Calculated properties

Se4 Ta3 Te2 (#156)
functional: r2SCAN+rVV10
nearest neighbours (Ta–Se): 2.61 Å
nearest neighbours (Ta–Te): 2.77 Å

As1 Te5 Ti4 (#12)
functional: r2SCAN
plasma frequency: 2.02 eV
rms Fermi velocity: 2.93 ×10⁵ m/s
resistivity times mean free path: 37.0 ×10⁻¹⁶ Ω m²
lowest plasma frequency: 1.16 eV
highest plasma frequency: 2.87 eV
resistivity times mean free path along best axis: 18.6 ×10⁻¹⁶ Ω m²

Mg6 Mn1 O8 Zn1 (#123)
functional: r2SCAN+U
bulk over shear modulus: 1.47
longitudinal sound speed: 8.67 km/s
transverse sound speed: 5.17 km/s
mean sound speed: 5.73 km/s
Debye temperature: 802 K
minimum lattice thermal conductivity: 2.3 W/(m K)

Ir6 Ru1 W5 (#71)
functional: r2SCAN
nearest neighbours (W–Ru): 2.73 Å
nearest neighbours (Ru–Ir): 2.74 Å
nearest neighbours (W–Ir): 2.74 Å
nearest neighbours (W–W): 2.74 Å

Au1 Pd1 Ti2 (#123)
functional: r2SCAN
field gradient Vzz (Ti): 1.44 ×10²¹ V/m²
field gradient's asymmetry (Ti): 0.00
quadrupole coupling size (Ti): 8.60 MHz
highest NQR line (Ti): 1.84 MHz
field gradient Vzz (Pd): -2.34 ×10²¹ V/m²
field gradient's asymmetry (Pd): 0.00

Bi1 La1 Pd2 (#194)
functional: HSE06
calculated band gap: 0.00 eV

Au8 Cu1 In2 (#71)
functional: r2SCAN
formation energy: -0.10 eV per atom

Y3Zr3Rh9Si2 (P-62m)
functional: r2SCAN
electrons per atom (filled shells, Si 3p): 2.7
band centre from the Fermi level (filled shells, Si 3p): -4.45 eV

Au1 La2 Zn1 (#51)
functional: r2SCAN
reflectance (450 nm): 57 %
reflectance (550 nm): 65 %
reflectance (633 nm): 59 %
reflectance (650 nm): 58 %

ScCo2Ga3 (Cmcm)
functional: r2SCAN
plasma frequency: 3.05 eV
rms Fermi velocity: 3.28 ×10⁵ m/s
resistivity times mean free path: 18.4 ×10⁻¹⁶ Ω m²
lowest plasma frequency: 2.89 eV
highest plasma frequency: 3.29 eV
resistivity times mean free path along best axis: 15.6 ×10⁻¹⁶ Ω m²

Cs2 La1 Nd1 Se4 (#10)
functional: r2SCAN+rVV10 shifted to the HSE06 gap
refractive index at 589 nm (perpendicular to the ab plane): 2.33
refractive index at 589 nm (along a): 2.46
refractive index at 589 nm (along b): 2.46

Al1 Fe1 O5 P1 (#14)
functional: r2SCAN+U
largest spin moment within a sphere: 3.41 μB
mean spin splitting in the top 1 eV of filled states: 0.003 eV
mean spin splitting in the bottom 1 eV of empty states: 0.003 eV
best other order less best altermagnet: 0.0 meV per magnetic atom

Cu2 H1 O5 P1 (#14)
functional: r2SCAN
electron mass (at 3° from c): 5.7 m_e
electron mass (along b): 16 m_e
electron mass (at 3° from the normal to the bc plane): 25 m_e

C9H8N2S (#78)
functional: r2SCAN+rVV10
electron mass (in the ab plane): 21 m_e
electron mass (along c): 3.1 m_e

CsScH2As2O8 (P-1)
functional: r2SCAN
calculated band gap: 4.89 eV

VF4 (I4/mmm)
functional: r2SCAN+U+rVV10 shifted to the HSE06 gap
refractive index at long wavelengths: 1.71
electronic permittivity: 2.91
refractive index at 589 nm: 1.74
birefringence at long wavelengths: 0.302
birefringence at 589 nm: 0.324
Abbe number: 34